Calculated properties

Crystal	Symmetry	System	Theory	Remark	Work function Φ [eV]
SnTaSe4	C2/m	freestanding sheet, thickness of 3 layers	HSE06+D3(BJ)	doubtful	5.32
NiIr4Ru4(100)	I4/mmm	film 8.0 angstroms in thickness	DFT (PBEsol)	-	4.74
WFe5Si4(110)	P4/mmm	film 7.7 angstroms in thickness	hybrid DFT (HSE06)	-	4.74
RhTa(100)	Pmma	film 6.8 angstroms in thickness	r²SCAN+rVV10	-	4.78